Computed values

At the r2SCAN level, CaMg₄Au₂ (P4₂/mnm) shows a minimum plasma frequency over all directions of 4.50 eV, a largest principal value of the plasma frequency tensor of 5.87 eV, an ωp,a of 4.50 eV, an ωp (E ∥ b) of 4.50 eV, a plasma frequency along the c axis of 5.87 eV and a root mean square Fermi velocity of 7.76 10⁵ m/s.